According to r2SCAN ΔSCF, an O atom (of a hydroxyl; neighbours Zn at 2.00 Å (which has 4 O), Zn at 2.01 Å (4 O), Zn at 2.06 Å (4 O); H at 0.998 Å; 1.0 Å from the defect) at interstitial H (charge -1; as a hydroxyl; nearest metals Zn at 2.4 Å, Zn at 2.4 Å, Zn at 2.5 Å, Zn at 2.5 Å and Ga at 2.6 Å) in amorphous InGaZnO4 with a low mass density of 4.75 g cm⁻³ (remark: a learned potential made the glass; it may ionize in a larger cell; metals trap two of the electrons, and in HSE06 such forms are almost never as stable as charge +1; without the cell's charged background, about 0.2 eV higher per unit of positive charge) has a core-level O 1s binding-energy shift (relative to its element's mean in the defect-free film) of 1.01 eV.
According to transition-state theory on r2SCAN+rVV10, the reaction OH* + PhCOOH → C7H5O2* + H2O (PhCOOH = benzoic acid) on a-Al2O3 with a surface OH coverage of 7.2 per nm² (lateral cell area 1.11 nm², under 10 Pa of gas) (remark: this method missed its lab check on sticking probabilities; a lower path may exist; an unconfirmed saddle; includes a surface proton's move; one patch of a glass that a learned potential made; other bonds change too; the slab has a lower form; with estimated vibrations) has a log10 of the net rate per site in s⁻¹, ignoring competing reactions (150 °C) of 4.4, a log10 of the net rate per site in s⁻¹, ignoring competing reactions (250 °C) of 4.3, a log10 of the net rate per site in s⁻¹, ignoring competing reactions (350 °C) of 4.3 and a log10 of the net rate per site in s⁻¹, ignoring competing reactions (450 °C) of 4.2.
According to HSE06 on r2SCAN+rVV10 geometries, polar orthorhombic HfO2 (space group 29) with a cation-site Ti fraction of 9.38% (stress-free, single Hf29Ti3O64 special quasirandom structure, collective polarization reversal through the Pbcm intermediate with oxygen crossing the cation planes) (remark: not checked against measurements) has a switching barrier of 175.9 meV per formula unit.
At the RPBE//rev-vdW-DF2 level, cyclo[C(CH2CH3)CH2CH2CH2CH] adsorbed on Ru(0001) (remark: the same calculation in rev-vdW-DF2 missed its lab check) shows an adsorption energy (negative if bound) of 0.24 eV and a formation energy (against CH4(g) and H2(g)) of 7.03 eV.
At the r²SCAN level, migration of the B_Si–V_Si pair in 4H-SiC (path: the lowest for long-range travel within one plane, charge -2) (remark: a rival form or path lies close; the pair may not be bound; the supercell may bias an open shell's anisotropy; not checked against measurements) shows a slope of the migration barrier with tensile biaxial strain in the (001) plane of 57 meV/%, a slope of the migration barrier with tensile strain under uniaxial stress along [100] (minimum over orientations) of -30 meV/% and a slope of the migration barrier with tensile strain under uniaxial stress along [100] (maximum over orientations) of 128 meV/%.
At the r2SCAN+rVV10 level, one Ar atom in Si28B24N54C8H10 model of amorphous SiBCN with 8 at.% hydrogen (at the diffusion bottleneck of one supercell, ring containing 5 Si, 4 B, 1 C and 8 N, centred 1.71 Å from the nearest atom of the undistorted network, closest approach Ar···H 1.91 Å) (remark: the glass is a bond-switching model) shows a length of the hop over the barrier of 3.7 Å, a largest net move of an atom of the glass in the hop over the barrier of 0.8 Å, a barrier of that single hop from its shallower side (at coarser settings) of 0.05 eV and a barrier of that single hop from its deeper side (at coarser settings) of 0.95 eV.
According to HSE06 on r2SCAN geometries, a Zn atom (bonded to 4 O; 3.38 Å from the defect) at an O vacancy holding one H (charge +1; as H on metal; the missing O was bonded to 1 In, 1 Ga and 1 Zn; nearest metals Zn at 1.7 Å, Ga at 2.0 Å, In at 2.6 Å, Ga at 3.1 Å and Ga at 3.2 Å) in a-In–Ga–Zn–O with cation ratio In:Ga:Zn = 1:3:2 (remark: such values missed their lab check; a learned potential made the glass) has a quadrupole coupling C_Q of ⁶⁷Zn of 12.6 MHz.
According to r2SCAN+rVV10, the reaction [C2F3O2]* + Mo(CO)6 → [C2F3O2]Mo(CO)5* + CO at a full inhibitor layer of CF3COOH (bound by CF3COOH + OH* → C2O2F3* + H2O; 3.4 per nm²), less one molecule per cell, on a-SiO2 with a surface OH coverage of 4.1 per nm² (supercell area of 1.45 nm²) (remark: an unconfirmed saddle; one patch of a glass that a learned potential made; the slab has a lower form) has a reacting Mo-O distance at the transition state of 2.74 Å and a reacting Mo-C distance at the transition state of 2.94 Å.